Computed values

YB$_{6}$ (space group Pm$\bar{3}$m, cubic), DFT-r2SCAN optimised crystal structure / HSE06 + Boltzmann transport with a constant mean free path (remark: not checked against measurements) / transverse orbital magnetoresistance Δρ/ρ (averaged over three axes, with field times mean free path at 100 T nm) 0.93 % / transverse orbital magnetoresistance Δρ/ρ (averaged over three axes, with field times mean free path at 1000 T nm) 15 % / longitudinal orbital magnetoresistance Δρ/ρ (averaged over three axes, with field times mean free path at 100 T nm) 1.1 % / longitudinal orbital magnetoresistance Δρ/ρ (averaged over three axes, with field times mean free path at 1000 T nm) 15 %
La5Ni2Al3 (space group Cmcm), r2SCAN structure, axes b < c < a / PBEsol + Boltzmann transport with a constant mean free path (remark: not checked against measurements) / transverse orbital magnetoresistance Δρ/ρ (averaged over three axes, with field times mean free path at 100 T nm) 4.9 % / transverse orbital magnetoresistance Δρ/ρ (averaged over three axes, with field times mean free path at 1000 T nm) 86 % / longitudinal orbital magnetoresistance Δρ/ρ (averaged over three axes, with field times mean free path at 100 T nm) 2.4 % / longitudinal orbital magnetoresistance Δρ/ρ (averaged over three axes, with field times mean free path at 1000 T nm) 34 %
A15 V$_{3}$Ir, DFT-r2SCAN optimised crystal structure / r2SCAN + Boltzmann transport with a constant mean free path (remark: not checked against measurements) / transverse orbital magnetoresistance Δρ/ρ (averaged over three axes, with field times mean free path at 100 T nm) 1.4 % / transverse orbital magnetoresistance Δρ/ρ (averaged over three axes, with field times mean free path at 1000 T nm) 42 % / longitudinal orbital magnetoresistance Δρ/ρ (averaged over three axes, with field times mean free path at 100 T nm) 0.20 % / longitudinal orbital magnetoresistance Δρ/ρ (averaged over three axes, with field times mean free path at 1000 T nm) 3.6 %
CaPd2Ge2 (space group I4/mmm), r2SCAN structure / HSE06 + Boltzmann transport with a constant mean free path (remark: not checked against measurements) / transverse orbital magnetoresistance Δρ/ρ (averaged over three axes, with field times mean free path at 100 T nm) 1.2 % / transverse orbital magnetoresistance Δρ/ρ (averaged over three axes, with field times mean free path at 1000 T nm) 35 % / longitudinal orbital magnetoresistance Δρ/ρ (averaged over three axes, with field times mean free path at 100 T nm) 0.68 % / longitudinal orbital magnetoresistance Δρ/ρ (averaged over three axes, with field times mean free path at 1000 T nm) 18 %
SrAg4Sb2 (space group R-3m), r2SCAN structure / r2SCAN with spin–orbit coupling + Boltzmann transport with a constant mean free path (remark: not checked against measurements) / transverse orbital magnetoresistance Δρ/ρ (averaged over three axes, with field times mean free path at 100 T nm) 1.6 % / transverse orbital magnetoresistance Δρ/ρ (averaged over three axes, with field times mean free path at 1000 T nm) 63 % / longitudinal orbital magnetoresistance Δρ/ρ (averaged over three axes, with field times mean free path at 100 T nm) 0.53 % / longitudinal orbital magnetoresistance Δρ/ρ (averaged over three axes, with field times mean free path at 1000 T nm) 17 %
Hf5Sn4 (space group P63/mcm), r2SCAN structure / HSE06 + Boltzmann transport with a constant mean free path (remark: not checked against measurements) / transverse orbital magnetoresistance Δρ/ρ (averaged over three axes, with field times mean free path at 100 T nm) 4.6 % / transverse orbital magnetoresistance Δρ/ρ (averaged over three axes, with field times mean free path at 1000 T nm) 90 % / longitudinal orbital magnetoresistance Δρ/ρ (averaged over three axes, with field times mean free path at 100 T nm) 2.1 % / longitudinal orbital magnetoresistance Δρ/ρ (averaged over three axes, with field times mean free path at 1000 T nm) 26 %
Y$_{3}$Rh$_{3}$Ga$_{8}$ (space group Immm, orthorhombic), r2SCAN-relaxed structure, a < b < c / r2SCAN + Boltzmann transport with a constant mean free path (remark: not checked against measurements) / transverse orbital magnetoresistance Δρ/ρ (averaged over three axes, with field times mean free path at 100 T nm) 4.2 % / transverse orbital magnetoresistance Δρ/ρ (averaged over three axes, with field times mean free path at 1000 T nm) 88 % / longitudinal orbital magnetoresistance Δρ/ρ (averaged over three axes, with field times mean free path at 100 T nm) 2.1 % / longitudinal orbital magnetoresistance Δρ/ρ (averaged over three axes, with field times mean free path at 1000 T nm) 28 %
CaNi12B6 (space group R-3m), r2SCAN structure / PBEsol + Boltzmann transport with a constant mean free path (remark: not checked against measurements) / transverse orbital magnetoresistance Δρ/ρ (averaged over three axes, with field times mean free path at 100 T nm) 2.3 % / transverse orbital magnetoresistance Δρ/ρ (averaged over three axes, with field times mean free path at 1000 T nm) 47 % / longitudinal orbital magnetoresistance Δρ/ρ (averaged over three axes, with field times mean free path at 100 T nm) 1.1 % / longitudinal orbital magnetoresistance Δρ/ρ (averaged over three axes, with field times mean free path at 1000 T nm) 23 %
Nb$_{2}$InC MAX phase (space group P6$_{3}$/mmc, hexagonal), DFT-r2SCAN optimised crystal structure / HSE06 + Boltzmann transport with a constant mean free path (remark: not checked against measurements) / transverse orbital magnetoresistance Δρ/ρ (averaged over three axes, with field times mean free path at 100 T nm) 1.0 % / transverse orbital magnetoresistance Δρ/ρ (averaged over three axes, with field times mean free path at 1000 T nm) 28 % / longitudinal orbital magnetoresistance Δρ/ρ (averaged over three axes, with field times mean free path at 100 T nm) 0.52 % / longitudinal orbital magnetoresistance Δρ/ρ (averaged over three axes, with field times mean free path at 1000 T nm) 13 %
ZrCuGe (space group Pnma, orthorhombic), geometry optimized at the r²SCAN level, axis convention b < a < c / LAK + Boltzmann transport with a constant mean free path (remark: not checked against measurements) / transverse orbital magnetoresistance Δρ/ρ (averaged over three axes, with field times mean free path at 100 T nm) 1.6 % / transverse orbital magnetoresistance Δρ/ρ (averaged over three axes, with field times mean free path at 1000 T nm) 44 % / longitudinal orbital magnetoresistance Δρ/ρ (averaged over three axes, with field times mean free path at 100 T nm) 0.99 % / longitudinal orbital magnetoresistance Δρ/ρ (averaged over three axes, with field times mean free path at 1000 T nm) 27 %
CuTe2 (space group Pa-3), r2SCAN structure / HSE06 + Boltzmann transport with a constant mean free path (remark: not checked against measurements) / transverse orbital magnetoresistance Δρ/ρ (averaged over three axes, with field times mean free path at 100 T nm) 1.8 % / transverse orbital magnetoresistance Δρ/ρ (averaged over three axes, with field times mean free path at 1000 T nm) 46 % / longitudinal orbital magnetoresistance Δρ/ρ (averaged over three axes, with field times mean free path at 100 T nm) 1.0 % / longitudinal orbital magnetoresistance Δρ/ρ (averaged over three axes, with field times mean free path at 1000 T nm) 12 %
LaRu$_{2}$P$_{2}$ (space group I4/mmm, tetragonal), DFT-r2SCAN optimised crystal structure / HSE06 + Boltzmann transport with a constant mean free path (remark: not checked against measurements) / transverse orbital magnetoresistance Δρ/ρ (averaged over three axes, with field times mean free path at 100 T nm) 0.34 % / transverse orbital magnetoresistance Δρ/ρ (averaged over three axes, with field times mean free path at 1000 T nm) 15 % / longitudinal orbital magnetoresistance Δρ/ρ (averaged over three axes, with field times mean free path at 100 T nm) 0.15 % / longitudinal orbital magnetoresistance Δρ/ρ (averaged over three axes, with field times mean free path at 1000 T nm) 8.0 %
Ta3Be2 (space group P4/mbm), r2SCAN structure / PBEsol + Boltzmann transport with a constant mean free path (remark: not checked against measurements) / transverse orbital magnetoresistance Δρ/ρ (averaged over three axes, with field times mean free path at 100 T nm) 1.4 % / transverse orbital magnetoresistance Δρ/ρ (averaged over three axes, with field times mean free path at 1000 T nm) 34 % / longitudinal orbital magnetoresistance Δρ/ρ (averaged over three axes, with field times mean free path at 100 T nm) 0.43 % / longitudinal orbital magnetoresistance Δρ/ρ (averaged over three axes, with field times mean free path at 1000 T nm) 8.6 %
LuAuGe (space group P6$_{3}$mc, hexagonal), DFT-r2SCAN optimised crystal structure / r2SCAN + Boltzmann transport with a constant mean free path (remark: not checked against measurements) / transverse orbital magnetoresistance Δρ/ρ (averaged over three axes, with field times mean free path at 100 T nm) 2.9 % / transverse orbital magnetoresistance Δρ/ρ (averaged over three axes, with field times mean free path at 1000 T nm) 130 % / longitudinal orbital magnetoresistance Δρ/ρ (averaged over three axes, with field times mean free path at 100 T nm) 0.61 % / longitudinal orbital magnetoresistance Δρ/ρ (averaged over three axes, with field times mean free path at 1000 T nm) 13 %
hcp Hf (space group P63/mmc), r2SCAN structure / PBEsol + Boltzmann transport with a constant mean free path (remark: not checked against measurements) / transverse orbital magnetoresistance Δρ/ρ (averaged over three axes, with field times mean free path at 100 T nm) 0.48 % / transverse orbital magnetoresistance Δρ/ρ (averaged over three axes, with field times mean free path at 1000 T nm) 22 % / longitudinal orbital magnetoresistance Δρ/ρ (averaged over three axes, with field times mean free path at 100 T nm) 0.16 % / longitudinal orbital magnetoresistance Δρ/ρ (averaged over three axes, with field times mean free path at 1000 T nm) 3.4 %
Pd$_{5}$In$_{3}$ (space group Pbam, orthorhombic), r²SCAN meta-GGA geometry, axes labelled b, a, c from longest to shortest / PBEsol + Boltzmann transport with a constant mean free path (remark: not checked against measurements) / transverse orbital magnetoresistance Δρ/ρ (averaged over three axes, with field times mean free path at 100 T nm) 4.7 % / transverse orbital magnetoresistance Δρ/ρ (averaged over three axes, with field times mean free path at 1000 T nm) 79 % / longitudinal orbital magnetoresistance Δρ/ρ (averaged over three axes, with field times mean free path at 100 T nm) 3.5 % / longitudinal orbital magnetoresistance Δρ/ρ (averaged over three axes, with field times mean free path at 1000 T nm) 39 %
delta′-Al$_{3}$Li (space group Pm$\bar{3}$m, cubic), DFT-r2SCAN optimised crystal structure / HSE06 + Boltzmann transport with a constant mean free path (remark: not checked against measurements) / transverse orbital magnetoresistance Δρ/ρ (averaged over three axes, with field times mean free path at 100 T nm) 0.63 % / transverse orbital magnetoresistance Δρ/ρ (averaged over three axes, with field times mean free path at 1000 T nm) 25 % / longitudinal orbital magnetoresistance Δρ/ρ (averaged over three axes, with field times mean free path at 100 T nm) 0.21 % / longitudinal orbital magnetoresistance Δρ/ρ (averaged over three axes, with field times mean free path at 1000 T nm) 7.0 %
YPdGa2 (space group Cmcm), r2SCAN structure, axes a < c < b / HSE06 + Boltzmann transport with a constant mean free path (remark: not checked against measurements) / transverse orbital magnetoresistance Δρ/ρ (averaged over three axes, with field times mean free path at 100 T nm) 0.74 % / transverse orbital magnetoresistance Δρ/ρ (averaged over three axes, with field times mean free path at 1000 T nm) 24 % / longitudinal orbital magnetoresistance Δρ/ρ (averaged over three axes, with field times mean free path at 100 T nm) 0.27 % / longitudinal orbital magnetoresistance Δρ/ρ (averaged over three axes, with field times mean free path at 1000 T nm) 8.4 %
skutterudite BaPt$_{4}$Ge$_{12}$, DFT-r2SCAN optimised crystal structure / LAK + Boltzmann transport with a constant mean free path (remark: not checked against measurements) / transverse orbital magnetoresistance Δρ/ρ (averaged over three axes, with field times mean free path at 100 T nm) 5.4 % / transverse orbital magnetoresistance Δρ/ρ (averaged over three axes, with field times mean free path at 1000 T nm) 120 % / longitudinal orbital magnetoresistance Δρ/ρ (averaged over three axes, with field times mean free path at 100 T nm) 2.5 % / longitudinal orbital magnetoresistance Δρ/ρ (averaged over three axes, with field times mean free path at 1000 T nm) 34 %
Y$_{3}$Ni$_{6}$Al$_{2}$ (space group Im$\bar{3}$m, cubic), DFT-r2SCAN optimised crystal structure / LAK + Boltzmann transport with a constant mean free path (remark: not checked against measurements) / transverse orbital magnetoresistance Δρ/ρ (averaged over three axes, with field times mean free path at 100 T nm) 3.5 % / transverse orbital magnetoresistance Δρ/ρ (averaged over three axes, with field times mean free path at 1000 T nm) 67 % / longitudinal orbital magnetoresistance Δρ/ρ (averaged over three axes, with field times mean free path at 100 T nm) 2.2 % / longitudinal orbital magnetoresistance Δρ/ρ (averaged over three axes, with field times mean free path at 1000 T nm) 34 %
Zr$_{2}$InC MAX phase, DFT-r2SCAN optimised crystal structure / r2SCAN with spin–orbit coupling + Boltzmann transport with a constant mean free path (remark: not checked against measurements) / transverse orbital magnetoresistance Δρ/ρ (averaged over three axes, with field times mean free path at 100 T nm) 2.5 % / transverse orbital magnetoresistance Δρ/ρ (averaged over three axes, with field times mean free path at 1000 T nm) 86 % / longitudinal orbital magnetoresistance Δρ/ρ (averaged over three axes, with field times mean free path at 100 T nm) 0.27 % / longitudinal orbital magnetoresistance Δρ/ρ (averaged over three axes, with field times mean free path at 1000 T nm) 4.9 %
hexagonal Laves phase MoBe$_{2}$, DFT-r2SCAN optimised crystal structure / PBEsol + Boltzmann transport with a constant mean free path (remark: not checked against measurements) / transverse orbital magnetoresistance Δρ/ρ (averaged over three axes, with field times mean free path at 100 T nm) 2.7 % / transverse orbital magnetoresistance Δρ/ρ (averaged over three axes, with field times mean free path at 1000 T nm) 61 % / longitudinal orbital magnetoresistance Δρ/ρ (averaged over three axes, with field times mean free path at 100 T nm) 1.1 % / longitudinal orbital magnetoresistance Δρ/ρ (averaged over three axes, with field times mean free path at 1000 T nm) 19 %
La$_{3}$Se$_{4}$ (space group I$\bar{4}$3d, cubic), DFT-r2SCAN optimised crystal structure / LAK + Boltzmann transport with a constant mean free path (remark: not checked against measurements; without dispersion, so weakly bound layers or chains may lie too far apart) / transverse orbital magnetoresistance Δρ/ρ (averaged over three axes, with field times mean free path at 100 T nm) 0.62 % / transverse orbital magnetoresistance Δρ/ρ (averaged over three axes, with field times mean free path at 1000 T nm) 19 % / longitudinal orbital magnetoresistance Δρ/ρ (averaged over three axes, with field times mean free path at 100 T nm) 0.41 % / longitudinal orbital magnetoresistance Δρ/ρ (averaged over three axes, with field times mean free path at 1000 T nm) 10 %
MoSi2-type Au$_{2}$Al (space group I4/mmm, tetragonal), DFT-r2SCAN optimised crystal structure / HSE06 + Boltzmann transport with a constant mean free path (remark: not checked against measurements; the lattice has imaginary phonons at 295 K in one or more functionals) / transverse orbital magnetoresistance Δρ/ρ (averaged over three axes, with field times mean free path at 100 T nm) 0.57 % / transverse orbital magnetoresistance Δρ/ρ (averaged over three axes, with field times mean free path at 1000 T nm) 24 % / longitudinal orbital magnetoresistance Δρ/ρ (averaged over three axes, with field times mean free path at 100 T nm) 0.37 % / longitudinal orbital magnetoresistance Δρ/ρ (averaged over three axes, with field times mean free path at 1000 T nm) 16 %
LaAuBi$_{2}$ (space group P4/nmm, tetragonal), DFT-r2SCAN optimised crystal structure / HSE06 + Boltzmann transport with a constant mean free path (remark: not checked against measurements; without dispersion, so weakly bound layers or chains may lie too far apart) / transverse orbital magnetoresistance Δρ/ρ (averaged over three axes, with field times mean free path at 100 T nm) 2.9 % / transverse orbital magnetoresistance Δρ/ρ (averaged over three axes, with field times mean free path at 1000 T nm) 74 % / longitudinal orbital magnetoresistance Δρ/ρ (averaged over three axes, with field times mean free path at 100 T nm) 1.5 % / longitudinal orbital magnetoresistance Δρ/ρ (averaged over three axes, with field times mean free path at 1000 T nm) 22 %
Ca$_{4}$Rh$_{3}$H$_{12}$ (space group Im$\bar{3}$m, cubic), DFT-r2SCAN optimised crystal structure / LAK + Boltzmann transport with a constant mean free path (remark: not checked against measurements) / transverse orbital magnetoresistance Δρ/ρ (averaged over three axes, with field times mean free path at 100 T nm) 1.4 % / transverse orbital magnetoresistance Δρ/ρ (averaged over three axes, with field times mean free path at 1000 T nm) 30 % / longitudinal orbital magnetoresistance Δρ/ρ (averaged over three axes, with field times mean free path at 100 T nm) 0.15 % / longitudinal orbital magnetoresistance Δρ/ρ (averaged over three axes, with field times mean free path at 1000 T nm) 1.1 %
Hf$_{2}$Ge (space group I4/mcm, tetragonal), DFT-r2SCAN optimised crystal structure / LAK + Boltzmann transport with a constant mean free path (remark: not checked against measurements) / transverse orbital magnetoresistance Δρ/ρ (averaged over three axes, with field times mean free path at 100 T nm) 3.0 % / transverse orbital magnetoresistance Δρ/ρ (averaged over three axes, with field times mean free path at 1000 T nm) 65 % / longitudinal orbital magnetoresistance Δρ/ρ (averaged over three axes, with field times mean free path at 100 T nm) 1.2 % / longitudinal orbital magnetoresistance Δρ/ρ (averaged over three axes, with field times mean free path at 1000 T nm) 18 %
RbC8 (space group Fddd), r2SCAN structure, axes a < b < c / r2SCAN with spin–orbit coupling + Boltzmann transport with a constant mean free path (remark: not checked against measurements) / transverse orbital magnetoresistance Δρ/ρ (averaged over three axes, with field times mean free path at 100 T nm) 1.5 % / transverse orbital magnetoresistance Δρ/ρ (averaged over three axes, with field times mean free path at 1000 T nm) 51 % / longitudinal orbital magnetoresistance Δρ/ρ (averaged over three axes, with field times mean free path at 100 T nm) 0.82 % / longitudinal orbital magnetoresistance Δρ/ρ (averaged over three axes, with field times mean free path at 1000 T nm) 22 %
MnP-type RhGe, geometry optimized at the r²SCAN level, axis convention b < a < c / PBEsol + Boltzmann transport with a constant mean free path (remark: not checked against measurements) / transverse orbital magnetoresistance Δρ/ρ (averaged over three axes, with field times mean free path at 100 T nm) 1.2 % / transverse orbital magnetoresistance Δρ/ρ (averaged over three axes, with field times mean free path at 1000 T nm) 37 % / longitudinal orbital magnetoresistance Δρ/ρ (averaged over three axes, with field times mean free path at 100 T nm) 0.83 % / longitudinal orbital magnetoresistance Δρ/ρ (averaged over three axes, with field times mean free path at 1000 T nm) 29 %
ThCr2Si2-type YIr$_{2}$Si$_{2}$, DFT-r2SCAN optimised crystal structure / PBEsol + Boltzmann transport with a constant mean free path (remark: not checked against measurements) / transverse orbital magnetoresistance Δρ/ρ (averaged over three axes, with field times mean free path at 100 T nm) 0.58 % / transverse orbital magnetoresistance Δρ/ρ (averaged over three axes, with field times mean free path at 1000 T nm) 19 % / longitudinal orbital magnetoresistance Δρ/ρ (averaged over three axes, with field times mean free path at 100 T nm) 0.38 % / longitudinal orbital magnetoresistance Δρ/ρ (averaged over three axes, with field times mean free path at 1000 T nm) 12 %
Li$_{3}$Al$_{2}$ (space group R$\bar{3}$m, rhombohedral), DFT-r2SCAN optimised crystal structure / PBEsol + Boltzmann transport with a constant mean free path (remark: not checked against measurements) / transverse orbital magnetoresistance Δρ/ρ (averaged over three axes, with field times mean free path at 100 T nm) 0.93 % / transverse orbital magnetoresistance Δρ/ρ (averaged over three axes, with field times mean free path at 1000 T nm) 19 % / longitudinal orbital magnetoresistance Δρ/ρ (averaged over three axes, with field times mean free path at 100 T nm) 0.38 % / longitudinal orbital magnetoresistance Δρ/ρ (averaged over three axes, with field times mean free path at 1000 T nm) 13 %
LaAuIn (space group P$\bar{6}$2m, hexagonal), DFT-r2SCAN optimised crystal structure / LAK + Boltzmann transport with a constant mean free path (remark: not checked against measurements) / transverse orbital magnetoresistance Δρ/ρ (averaged over three axes, with field times mean free path at 100 T nm) 0.60 % / transverse orbital magnetoresistance Δρ/ρ (averaged over three axes, with field times mean free path at 1000 T nm) 27 % / longitudinal orbital magnetoresistance Δρ/ρ (averaged over three axes, with field times mean free path at 100 T nm) 0.20 % / longitudinal orbital magnetoresistance Δρ/ρ (averaged over three axes, with field times mean free path at 1000 T nm) 7.9 %